Calculations on WZrS3Se (P3m1) with PBE (remark: doubtful: it includes the strain energy of another functional's geometry) yield a formation enthalpy of -0.92 eV/atom.

Calculations on GeSi11 (P3m1) with LDA yield a formation enthalpy of 0.00 eV/atom.

Calculations on Cs₂Mn₂Ge₂O₇ (P-31m) with PBE+U yield a formation enthalpy of -1.99 eV/atom.

With LAK, we obtain for MgSnAs₂ (Ima2) (remark: doubtful: it includes the strain energy of another functional's geometry) a formation enthalpy of 0.07 eV/atom.

Calculations on SnSiGe₂ (P3m1) with PET-MAD-S 1.6 (machine-learned potential) yield a formation enthalpy of 0.10 eV/atom.

Calculations on ZrTiSi₂ (Pmmm) with PBE (remark: doubtful: it includes the strain energy of another functional's geometry) yield a formation enthalpy of -0.51 eV/atom.

With TPSS, we obtain for Al₃B₃N₅Sb (P3m1) (remark: doubtful: it includes the strain energy of another functional's geometry) a formation enthalpy of -0.11 eV/atom.

With SevenNet-0 (machine-learned potential), we obtain for Al₂PAs (R3m) a formation enthalpy of -0.57 eV/atom.

Calculations on Ni₂Ta₂O₇ (Ima2) with PBE+U yield a formation enthalpy of -2.44 eV/atom.

Calculations on Al₅InSb₆ (P31m) with PBEsol yield a formation enthalpy of -0.11 eV/atom.

Calculations on YRe₂SiC (Cmcm) with r2SCAN+rVV10 (remark: doubtful: it includes the strain energy of another functional's geometry) yield a formation enthalpy of -0.55 eV/atom.

With LDA, we obtain for Ge₂Sn (I4/mmm) (remark: doubtful: it includes the strain energy of another functional's geometry) a formation enthalpy of 0.22 eV/atom.

Calculations on PtIrSi (F-43m) with rSCAN (remark: doubtful: it includes the strain energy of another functional's geometry) yield a formation enthalpy of -0.71 eV/atom.

Calculations on InNa₃Se₂ (Pmmm) with r2SCAN yield a formation enthalpy of -0.74 eV/atom.

With r2SCAN, we obtain for Zn8SnSiGe2 (I4/mmm) a formation enthalpy of 0.11 eV/atom.

Calculations on NdCo₃Si₂ (Imma) with PBE yield a formation enthalpy of -0.65 eV/atom.